Calculated properties

Ba3Zn9Al2 in Immm by DFT-r2SCAN → elastic constant (C44) 30.2 GPa, elastic constant (C55) 16.6 GPa, elastic constant (C66) 29.7 GPa
C6H9KO8 in #4 by r2SCAN+rVV10 → elastic constant (C46) 2.1 GPa
TlC3H2Se in P-1 by DFT-r2SCAN → elastic constant (C45) 0.9 GPa, elastic constant (C46) 0.9 GPa, elastic constant (C56) -1.2 GPa
Ba3AlO in Pm-3m by r2SCAN+rVV10 → elastic constant (C11) 55.0 GPa, elastic constant (C12) 27.4 GPa, elastic constant (C44) 20.8 GPa
Zr-Rh-Pt-Zn compound Zr3Rh2PtZn3 in #189 by DFT-r2SCAN → elastic constant (C11) 214 GPa, elastic constant (C12) 138 GPa, elastic constant (C13) 134 GPa, elastic constant (C33) 172 GPa, elastic constant (C44) 58.6 GPa
La4Ni3Ge8 in Pmm2 by DFT-r2SCAN → elastic constant (C11) 169 GPa, elastic constant (C12) 49.7 GPa, elastic constant (C13) 61.1 GPa, elastic constant (C22) 146 GPa, elastic constant (C23) 62.3 GPa, elastic constant (C33) 143 GPa
Sr-Pd-Al compound Sr3Pd4Al2 in #12 by DFT-r2SCAN → elastic constant (C46) 4.7 GPa
O12P2SZr2 in #9 by DFT-r2SCAN → elastic constant (C11) 163 GPa, elastic constant (C12) 86.2 GPa, elastic constant (C13) 65.8 GPa, elastic constant (C22) 163 GPa, elastic constant (C23) 65.5 GPa, elastic constant (C33) 61.9 GPa